DFT results

Mn3Ga2Al(0 1 0) slab (Cmmm), 11.4 Å slab
functional: r2SCAN
average nearest-neighbour interatomic distance: 2.650 Å
slab thickness between the outermost nuclei: 9.776 Å
minimum atomic pair distance r_min: 2.625 Å